crystal & space group & functional & net moment [μB/atom] \\
\hline
TlAs & F$\bar{4}$3m & DFT-r2SCAN & 0.00 \\